DFT results

## rhombohedral Y2GaTe (No. 166)
PET-OMAD-S (machine-learned potential) results
GH: 29.41 GPa
Young's modulus (Voigt–Reuss–Hill average): 76.24 GPa
elastic modulus C11: 96.81 GPa
elastic modulus C12: 38.01 GPa
elastic modulus C13: 48.85 GPa
elastic modulus C33: 97.04 GPa